Co7FeNi8 (space group Fmmm)
functional: DFT (LDA)
DOS within ~0.4 eV of E_F: 1.231 states/eV per atom
spin polarisation near the Fermi level: -64.26 %
largest local spin magnetic moment μ_spin: 2.645 μB

Ba2LaCu2TlO7 (space group Pmm2), +0.5% uniaxial deformation along [001]
functional: DFT-PBEsol
remark: doubtful
DOS within ~0.4 eV of E_F: 0.157 states/eV per atom